r²SCAN+D4 run on VO2(OH)·H2O (Pc) finished: calculated minimum direct band gap = 1.98 eV
r²SCAN+rVV10 run on GaAlAs2 (Pca21) finished: heat of formation = -0.5 eV/atom
PBEsol run on rhombohedral BiYBa2O6 (R-3) finished: magnetic moment = 0.0 Bohr magnetons per atom
r2SCAN run on FeNi3 (P4/mmm) finished: heat of formation = 0.0 eV/atom
r2SCAN run on tetragonal Zr3AcBa2AsO8 (P4mm) finished: heat of formation = -3.3 eV/atom
r2SCAN run on monoclinic ScBiO4 (P2/c) finished: modulus of rigidity = 69 GPa, elastic modulus (E) = 180 GPa
r²SCAN+rVV10 run on tetragonal Zn4MgSe5 (I-4m2) finished: modulus of rigidity = 26 GPa, elastic modulus (E) = 69 GPa
r2SCAN run on Na2Mo2S3 (P-1) finished: modulus of rigidity = 23 GPa, elastic modulus (E) = 59 GPa
r2SCAN run on Na6O(SeO4)2 (Fm-3m) finished: magnetic moment = 0.0 Bohr magnetons per atom
r2SCAN run on Mg2As2O7 (C2) finished: bulk modulus B_0 = 116 GPa
r²SCANh run on triclinic Ga6CdMg16PbAg8S32 (P1) finished: heat of formation = -1.1 eV/atom
r²SCAN+rVV10 run on AsSeF (Pmn21) finished: ρ = 4.14 g/cc, decomposition energy ΔE_d (compound minus competing phases) = 32 meV atom⁻¹, energy of cohesion = 3.28 eV/atom
r²SCAN+rVV10 run on Li8Ba3Ca3Si4N12 (P2) finished: calculated band gap E_g = 2.3 eV
HSE06 run on β-molybdenum trioxide (P21/c) finished: magnetic moment = 0.0 Bohr magnetons per atom
r²SCAN+rVV10 run on monoclinic Si2O7B2 (Cm) finished: heat of formation = -2.8 eV/atom
r2SCAN run on monoclinic Al2Hg2Li4SiS9 (C2) finished: bulk modulus B_0 = 46 GPa